Calculated properties

Crystal	System	Method	Remark	Excess specific resistance relative to the clean boundary [fΩ m²]	Area-specific resistance [fΩ m²]	⟨R⟩, average electron reflection probability [%]	Landauer conductance per unit cross-sectional area [×10¹⁵ S/m²]
Cu-decorated Σ3 (111)[1-10] STGB of BCC Mo	substitutional at Mo site, 1.45 solute atoms/nm²	PBEsol + Landauer transport	the same calculation in r2SCAN missed its lab check on pure metals' clean boundaries; may not be converged	-0.006	0.766	49.0	0.6391
hcp Ru (10-12)[1-210] symmetrical tilt grain boundary containing N	interstitial dopant, areal concentration 2.92×10¹⁸ m⁻²	PBEsol + Landauer transport	the same calculation in r2SCAN missed its lab check on pure metals' clean boundaries; may not be converged	-0.016	0.528	47.7	0.9041
H solute at the fcc Cu Σ7 (321)[-111] STGB	interstitial dopant, areal concentration 4.18×10¹⁸ m⁻²	LAK + Landauer transport	the same calculation in r2SCAN missed its lab check on pure metals' clean boundaries; may not be converged	0.116	0.278	24.1	0.8681